Calculated properties

crystal	symmetry	theory	result
LiY2FeO6	R-3	r²SCAN+U shifted to the HSE06 gap	zero-frequency electronic refractive index 2.48; high-frequency dielectric constant ε∞ 6.17; real part of the complex refractive index at 589 nm 2.74; birefringence in the long-wavelength limit 0.015; optical anisotropy Δn (589 nm) 0.033; direct absorption edge (α = 1 μm⁻¹) 2.73 eV
Li2Cu2O(SO4)2	P4_2/m	r²SCAN+U	abs(CQ) for S 1.37 MHz; highest nuclear quadrupole resonance frequency of sulfur 0.777 MHz
RuBr2Cl	Amm2	r²SCAN+rVV10	Ru–Cl nearest-neighbor distance 2.37 Å; Ru–Br nearest-neighbor distance 2.48 Å
C36H30Ge2O2	P-1	r²SCAN+rVV10	mean Ge Bader volume 11.0 Å^3; mean H Bader volume 6.9 Å^3; mean C Bader volume 12.0 Å^3; mean O Bader volume 15.9 Å^3
CuMg14AlO16	Pmmm	r2SCAN	number of 3d electrons per copper atom in filled states 9.9; Cu 3d-band center vs. VBM (occupied states) -1.45 eV; number of 3p electrons per aluminum atom in filled states 0.7; Al 3p-band center vs. VBM (occupied states) -7.76 eV; number of 2p electrons per oxygen atom in filled states 5.5; O 2p-band center vs. VBM (occupied states) -5.92 eV
YMg6Cu6	Immm	r2SCAN	ρλ figure of merit along the worst transport axis 17.2 ×10⁻¹⁶ Ω m²
Cu5Al	P-62m	r2SCAN	CIE L* 90; CIELAB a* 1; CIE b* 14; metric chroma C*ab 14
RaCe2CoS5	I4/mcm	HSE06	calculated smallest valence-to-conduction band separation at the same k-point 2.39 eV